Measurements on bulk Li2SrGeS4 (tetragonal, I-42m) find a band gap of 3.75 eV. We ran HSE on the (100) surface of Li2SrGeS4 (I-42m) (6.5 Å film) and found that its computed band gap is 4.04 eV.
When La3Pt3Bi4 (I-43d) is calculated with GGA-PBEsol, the density of states within about 0.4 eV of the Fermi energy is 0.791 states/eV per atom.
We ran r2SCAN+rVV10 on the neutral Cs vacancy (site 4 of 4) in cesium iron oxide Cs4FeO3 (P-1) (32-atom cell) and found that its M_tot per cell is 15 μB and its largest atomic spin magnetic moment is 3.290 μB.
When intermetallic RuCo2Ni2Al5(11-20) surface (Cm) (4.1 Å film) is calculated with GGA-PBEsol, the total magnetic moment per atom is 0.02 μB per atom.